| crystal | system | method | greatest force pulling the GeF back [eV/Å] | rise of the GeF at the greatest force [Å] | angle of its flight from the normal (as the GeF comes clear) [degrees] | kinetic energy of its lateral motion (as the GeF comes clear) [eV] | kinetic energy of its rotation and vibration (as the GeF comes clear) [eV] | kinetic energy of the slab (as the GeF comes clear) [eV] |
|---|---|---|---|---|---|---|---|---|
| initially clean Ge(100)-p(2×2) (asymmetric dimers) with 1.6 F/nm² added | recoil ejection of GeF from the surface, kick along the outward normal to the group GeF as a whole, which has 3 Ge-Ge bonds to the surface and whose Ge lies 1.68 Å below the highest atom, 1.28 nm² cell at 0 K, one trajectory after a recoil of 5.713 eV | r2SCAN molecular dynamics | 3.21 | 0.97 | 31 | 0.14 | 0.06 | 0.40 |